Calculations on SrAlSi in P-6m2 with r²SCAN yield a formation enthalpy of -0.47 eV/atom.
Calculations on ZnSi₂ in P6₃/mmc with r2SCAN+D4 yield a formation enthalpy of 0.30 eV/atom.